Simulation summary

LuNi4B [P6/mmm], r2SCAN structure / LAK / specific Sharvin conductance, (0001) plane: 0.660 ×10¹⁵ S/m² / specific Sharvin conductance, (10-10) plane: 0.364 ×10¹⁵ S/m² / specific Sharvin conductance, (11-20) plane: 0.368 ×10¹⁵ S/m² / specific Sharvin conductance, (10-11) plane: 0.509 ×10¹⁵ S/m²
clean NiAl(110) slab, Cl atom (bonded to P; one of 3 alike) of intact adsorbed PCl3, coverage 1.08 per nm² / r²SCAN+rVV10 (remark: at best metastable, as a reacted form is lower) / interatomic distance between bonded Cl and P atoms: 2.08 Å / z − z(top heavy atom of the adsorbate-free surface): 3.1 Å